{"compound": "GaAlCl4 (gallium aluminum chloride)", "space_group": "Pnma, no. 62", "method": "r2SCAN+D4", "E_f [eV atom⁻¹]": -1.51}
{"compound": "Cs4Na3Ac7O14 (cesium sodium actinium oxide)", "space_group": "R-3m, no. 166", "method": "r2SCAN", "E_f [eV atom⁻¹]": -2.73}
{"compound": "K3NaGe4 (potassium sodium germanide)", "space_group": "Cmcm, no. 63", "method": "r2SCAN", "E_f [eV atom⁻¹]": -0.25}
{"compound": "intermetallic TiBi2", "space_group": "Fddd, no. 70", "method": "r2SCAN", "E_f [eV atom⁻¹]": -0.16}